## Mn2Fe2AsSe2 in P21/m
DFT-r2SCAN results
remark: the magnetic order is undecided
site magnetic moment (max.): 4.37 Bohr magnetons
net magnetization: 0.00 T
abs(P(E$_{F}$)): 0.00 %
energetic preference for ferromagnetism over the lowest-lying alternative ordering: -36 meV per magnetic atom

## Co$_{2}$Be$_{2}$Si in No. 139
DFT-PBEsol results
remark: the magnetic order is undecided
site magnetic moment (max.): 0.18 Bohr magnetons
net magnetization: 0.09 T
abs(P(E$_{F}$)): 56 %
energetic preference for ferromagnetism over the lowest-lying alternative ordering: 3 meV per magnetic atom

## Ti$_{6}$Fe$_{15}$Si$_{7}$ in No. 148
DFT-r2SCAN results
remark: the magnetic order is undecided
site magnetic moment (max.): 2.92 Bohr magnetons
net magnetization: 0.15 T
abs(P(E$_{F}$)): 100 %
energetic preference for ferromagnetism over the lowest-lying alternative ordering: -1 meV per magnetic atom

## 1T-VSe$_{2}$
r²SCAN+rVV10 results
remark: the magnetic order is undecided
site magnetic moment (max.): 1.23 Bohr magnetons
net magnetization: 0.20 T
abs(P(E$_{F}$)): 83 %
energetic preference for ferromagnetism over the lowest-lying alternative ordering: 3 meV per magnetic atom